DFT results

r2SCAN+rVV10 run on Cs3CePu2Te6 [C2/m] finished: VB1–VB2 splitting in the spin channel of the VBM = 0.13 eV, magnitude of the VBM offset between spin channels = 0.83 eV
r2SCAN+U run on CaCo3(P2O7)2 [No. 14] finished: VB1–VB2 splitting in the spin channel of the VBM = 0.10 eV
r2SCAN+rVV10 run on K3La2CeSe6 [No. 12] finished: VB1–VB2 splitting in the spin channel of the VBM = 1.56 eV, magnitude of the VBM offset between spin channels = 1.53 eV
r2SCAN+U run on NiPtHfO6 [P42nm] finished: VB1–VB2 splitting in the spin channel of the VBM = 0.03 eV
r²SCAN run on LiGaCr4S8 [F-43m] finished: VB1–VB2 splitting in the spin channel of the VBM = 0.00 eV
r2SCAN+rVV10 run on Rb2ReI4Br2 [No. 12] finished: VB1–VB2 splitting in the spin channel of the VBM = 0.08 eV
r2SCAN+U run on Li2Cr(AsO4)(CO3) [No. 11] finished: VB1–VB2 splitting in the spin channel of the VBM = 0.01 eV
r²SCAN run on AgAs2O6 [No. 12] finished: VB1–VB2 splitting in the spin channel of the VBM = 0.22 eV
r²SCAN run on Li3Rh2NpSe6 [C2/m] finished: VB1–VB2 splitting in the spin channel of the VBM = 0.15 eV
r2SCAN+U run on MgMn2O4 [No. 9] finished: VB1–VB2 splitting in the spin channel of the VBM = 0.04 eV
r2SCAN+U run on AcFeO3 [Imma] finished: VB1–VB2 splitting in the spin channel of the VBM = 0.00 eV
r²SCAN run on Na4RuN3 [No. 9] finished: VB1–VB2 splitting in the spin channel of the VBM = 1.26 eV
r²SCAN run on CuInTi4Se8 [No. 160] finished: VB1–VB2 splitting in the spin channel of the VBM = 0.00 eV
r2SCAN+U run on ZnCoF6 [No. 148] finished: VB1–VB2 splitting in the spin channel of the VBM = 0.00 eV
r²SCAN run on CsCuScF6 [No. 74] finished: VB1–VB2 splitting in the spin channel of the VBM = 0.63 eV
r²SCAN run on Tb3FeAlS7 [No. 173] finished: VB1–VB2 splitting in the spin channel of the VBM = 0.80 eV